First-principles data

We ran PBE0-D3(BJ)//ωB97X-D3(BJ) on the gas-phase abstraction Ru(Me-amd)2(CO)2 + CH3 → Ru(CH3NC(CH3)NCH2)(Me-amd)(CO)2 + CH4 (Me-amd: N,N'-dimethylacetamidinate) (remark: the same calculation in ωB97M-V missed its lab check on transition metals' reaction enthalpies) and found that its molar reaction enthalpy ΔrH at T = 298 K is -87.4 kJ/mol.